Simulation summary

| Compound | Space group | System | Method | Remark | Result |
|---|---|---|---|---|---|
| ordered Hf$_{0.25}$Zr$_{0.25}$Ti$_{0.5}$O$_2$ | C222 | -0.8% axial strain in the [001] direction | MACE-MPA-0 (machine-learned potential) | - | energy relative to the unstrained cell 0.399 meV/atom; uniaxial stress, positive in tension -1.206 GPa |
| KLaTi$_2$O$_6$ | Amm2 | -2% axial strain in the [100] direction | GGA-PBEsol | doubtful | hole mass (harmonic mean over directions) 1.242 m_e |
| Ta$_2$Nb$_3$VN$_6$ | P3m1 | P3m1-ordered, unlike-pair fraction 0% | PW91 | doubtful: it includes the strain energy of another functional's geometry | energy relative to the P3m1 order with 10% unlike pairs 1.488 meV/atom |
| Cd4TeSeS2 | Cm | - | GGA-PBEsol | - | formation energy -0.5 eV per atom |
| PbVCO | P3m1 | shear strain of +2.25% between the [1$\bar{1}$00] and [0001] directions | r²SCAN | - | density of states at the Fermi level 0.170 states/eV per atom; mean Fermi velocity 6.236 10⁵ m/s |
| CdCl$_2$ | R$\bar{3}$m | ε$_{biax}$ = +3% in the (0001) plane | PBE+D4 | - | energy relative to the unstrained cell 8.688 meV/atom; mean in-plane stress, positive in tension 1.796 GPa |
| C14 TiMn$_2$ | - | - | GGA-PBE | doubtful | net magnetic moment 0.3 μB per atom |
| InAlPAs | Pmm2 | -4.5% biaxial strain in the (001) plane | GGA-PBEsol | doubtful | mean electronic relative permittivity 10.64; long-wavelength refractive index (mean over directions) 3.263 |